{"formula": "monoclinic MgZn₃O₄", "sg": "Cm, no. 8", "xc": "r2SCAN", "heat of formation [eV atom⁻¹]": -1.93}
{"formula": "hexagonal LiSc₃₆In₁₈N₁₈", "sg": "P-6m2, no. 187", "case": "ISPIN = 1", "xc": "r2SCAN", "heat of formation [eV atom⁻¹]": -1.30}
{"formula": "cubic ZrNi₄Ir", "sg": "F-43m, no. 216", "xc": "r2SCAN", "heat of formation [eV atom⁻¹]": -0.39}
{"formula": "ScFe6Sn6", "sg": "P6/mmm", "xc": "r2SCAN", "heat of formation [eV atom⁻¹]": -0.06}
{"formula": "hexagonal KPtAs", "sg": "P6₃/mmc, no. 194", "xc": "r2SCAN", "heat of formation [eV atom⁻¹]": -0.52}
{"formula": "orthorhombic La₂Ag₃", "sg": "Cmcm, no. 63", "xc": "r2SCAN", "heat of formation [eV atom⁻¹]": -0.27}
{"formula": "Al2Te5", "sg": "C2/m", "xc": "r2SCAN+rVV10", "heat of formation [eV atom⁻¹]": -0.38}
{"formula": "trigonal HfTa₂C₃", "sg": "P-3m1, no. 164", "xc": "PBEsol", "heat of formation [eV atom⁻¹]": -0.81}
{"formula": "Sr2YNbO6", "sg": "P21/c", "xc": "r2SCAN", "heat of formation [eV atom⁻¹]": -3.40}
{"formula": "triclinic CdZn₁₅Si₈O₄₀", "sg": "P1, no. 1", "xc": "r2SCAN", "heat of formation [eV atom⁻¹]": -1.85}
{"formula": "wurtzite ZnS", "sg": "P63mc", "xc": "r2SCAN+rVV10", "heat of formation [eV atom⁻¹]": -0.97, "experimental value": "ZnS (F-43m): formation enthalpy -205.98 kJ/mol (298 K, more stable of two crystalline forms)"}
{"formula": "hexagonal TmCuPb", "sg": "P6₃mc, no. 186", "xc": "r2SCAN", "heat of formation [eV atom⁻¹]": -0.48}
{"formula": "monoclinic Tm₂MoO₆", "sg": "C2/c, no. 15", "xc": "r2SCAN", "heat of formation [eV atom⁻¹]": -3.27}
{"formula": "ilmenite NaNbO₃", "xc": "r2SCAN+rVV10", "heat of formation [eV atom⁻¹]": -2.77, "experimental value": "NaNbO3 (orthorhombic, Pbcm): formation enthalpy -1287 kJ/mol, or -2.668 eV/atom (298 K)"}
{"formula": "orthorhombic Sc₂H₃As₃O₉", "sg": "Pnma, no. 62", "xc": "r2SCAN", "heat of formation [eV atom⁻¹]": -1.73}
{"formula": "orthorhombic DyMn₂SiC", "sg": "Cmcm, no. 63", "xc": "r2SCAN", "heat of formation [eV atom⁻¹]": -0.52}
{"formula": "wallisite (TlPbCuAs₂S₅)", "xc": "r2SCAN", "heat of formation [eV atom⁻¹]": -0.37}
{"formula": "Zr3ZnN", "sg": "Cmcm", "xc": "LDA", "heat of formation [eV atom⁻¹]": -1.08}
{"formula": "Mg2Hg2CdSe5", "sg": "I-4m2", "xc": "r2SCAN+rVV10", "heat of formation [eV atom⁻¹]": -0.81}
{"formula": "rhombohedral Mg₃TeO₆", "sg": "R-3, no. 148", "xc": "r2SCAN", "heat of formation [eV atom⁻¹]": -2.37}
{"formula": "hexagonal Au₂Sb₃", "sg": "P6₃/mmc, no. 194", "xc": "r2SCAN+D4", "heat of formation [eV atom⁻¹]": -0.02}
{"formula": "Ca3Bi4", "sg": "Cmcm", "xc": "r2SCAN+rVV10", "heat of formation [eV atom⁻¹]": -0.76}
{"formula": "LiLa2S3", "sg": "Pnma", "xc": "r2SCAN", "heat of formation [eV atom⁻¹]": -2.23}
{"formula": "rhombohedral Ni₂GaSbO₆", "sg": "R3, no. 146", "xc": "r2SCAN", "heat of formation [eV atom⁻¹]": -1.54}
{"formula": "orthorhombic SrMg₂O₃", "sg": "Immm, no. 71", "xc": "HSE06", "heat of formation [eV atom⁻¹]": -2.72}
{"formula": "tetragonal NbPd₅Ag₂", "sg": "I4/mmm, no. 139", "xc": "r2SCAN", "heat of formation [eV atom⁻¹]": -0.28}
{"formula": "Sr3CaRu2O9", "sg": "P21/c", "xc": "r2SCAN", "heat of formation [eV atom⁻¹]": -2.36}
{"formula": "hexagonal ScAuGe", "sg": "P6₃mc, no. 186", "xc": "r2SCAN+rVV10", "heat of formation [eV atom⁻¹]": -0.79}
{"formula": "monoclinic Li₄NiFe₃(PO₄)₄", "sg": "Pm, no. 6", "xc": "r2SCAN+U", "heat of formation [eV atom⁻¹]": -2.34}
{"formula": "tetragonal SrCu₄Sn₂", "sg": "I4/mcm, no. 140", "xc": "r2SCAN", "heat of formation [eV atom⁻¹]": -0.23}
{"formula": "orthorhombic Ge₂N₃H", "sg": "Cmc2₁, no. 36", "xc": "r2SCAN", "heat of formation [eV atom⁻¹]": -0.21}
{"formula": "tetragonal Zn₂SnSiAs₄", "sg": "I-4, no. 82", "xc": "HSE06", "heat of formation [eV atom⁻¹]": -0.26}